Simulation summary

1. 2H-MoS$_2$ (P63/mmc) containing 2.3×10²¹ cm⁻³ substitutional Sb_S defects (6.25% of S sites), bulk layered structure, periodically repeated neutral impurities, r2SCAN+rVV10 lattice of the pure host, spin-orbit coupling not included: TASK on r2SCAN+rVV10 geometries (remark: not checked against measurements; its carriers are neither clearly free nor bound) share of the conduction band edge on Sb 2.7 %, spin splitting of the conduction band edge (minority minus majority) 0.033 eV